Computed values

HSE06 hybrid DFT run on TlIn2GaSe4 in I222 finished: calculated bandgap = 0.7 eV
HSE06 with r²SCAN's spin-orbit shift run on vertical MgBr2/ZrNCl heterostructure of monolayers finished: calculated band gap Eg of ZrNCl = 2.88 eV, calculated band gap Eg of MgBr2 = 5.90 eV